Simulation summary

An O atom (neighbours Ga at 1.79 Å (which has 4 O), Ga at 1.87 Å (5 O), Zn at 1.91 Å (4 O)) in amorphous InGaZnO4 of low density (5.24 g/cm³) (defect-free, quenched sample 3, 1 eV broadening, energy scale calibrated to ZnO's measured peak) was studied in r2SCAN with a full core hole (remark: such values missed their lab check; a learned potential made the glass), where its onset of the O K-edge absorption (where the cross-section reaches 0.25 Mb) equals 532.92 eV, its centroid of the O K-edge absorption (over 528 to 548 eV) equals 538.99 eV, its peak energy of the O K-edge absorption (1st of 3 peaks) equals 535.4 eV, its peak energy of the O K-edge absorption (2nd of 3 peaks) equals 538.0 eV and its peak energy of the O K-edge absorption (3rd of 3 peaks) equals 542.9 eV.